WO(C$_2$H$_4$)F$_3$/W(110) / optB88-vdW//rev-vdW-DF2 (remark: the same calculation in rev-vdW-DF2 missed its lab check) / formation energy (against W(s), CH4(g), HF(g), H2O(g) and H2(g)) -3.50 eV
F on O's site in amorphous In-Ga-Zn oxide (In:Ga:Zn = 4:1:1), at an O site originally bonded to Ga at 1.98 Å, In at 2.11 Å, In at 2.23 Å, In at 2.43 Å, Fermi level at the conduction band minimum, against ½F2 and ½O2 / DFT (r2SCAN) (remark: a learned potential made the glass; not checked against measurements; one site in one model) / formation energy (charge +1) -1.48 eV
surface-bound H atom on Si-terminated TaSi$_2$(10-12) / rev-vdW-DF2 (remark: this method missed its lab check) / formation energy (against H2(g)) -0.36 eV
SiBr$_2$Cl surface species on ScSi(010) with Sc and Si in the topmost layer (axis lengths c < a < b) / rev-vdW-DF2 (remark: this method missed its lab check; the program warned about an electronic state; some starts fell apart, so it may be short-lived) / formation energy (against HCl(g), SiH4(g), HBr(g) and H2(g)) -4.92 eV
one absorbed water molecule (undissociated or split into a hydroxyl pair) in an amorphous oxide with cation ratio In:Ga:Zn = 2:1:3, at a site beside a void where it rests at charge 0 as two hydroxyls, with O bonded to Zn at 1.92 Å, Zn at 2.01 Å, In at 2.25 Å, and O bonded to Zn at 1.92 Å, Zn at 2.06 Å, Zn at 2.20 Å, Fermi level at the conduction band minimum, against water vapour / HISS (remark: a learned potential made the glass; not checked against measurements, and a related check on crystals missed; without dispersion; one site in one model) / formation energy (charge 0) -0.84 eV
NH$_2$ adsorbed on the N-precovered (9.7 nm⁻²), Si-terminated (112) surface of tetragonal MoSi$_2$, surface cell area 1.24 nm² / RPBE//rev-vdW-DF2 (remark: the same calculation in rev-vdW-DF2 missed its lab check on clean surfaces; the surface itself rearranges; the layer has a lower arrangement that the search missed; may include a further rebuilding of the surface) / formation energy (against NH3(g) and H2(g)) -0.95 eV / change in adsorption energy from the clean surface (positive if weaker) -0.25 eV
TaNCl$_3$ adsorbate on an ε-TaN(10-11) slab with N termination / rev-vdW-DF2 (remark: this method missed its lab check) / formation energy (against Ta(s), HCl(g), NH3(g) and H2(g)) -7.22 eV
CH3C(N)NC adsorbed on Ir(111) / optB88-vdW//rev-vdW-DF2 (remark: the same calculation in rev-vdW-DF2 missed its lab check) / formation energy (against CH4(g), NH3(g) and H2(g)) 3.96 eV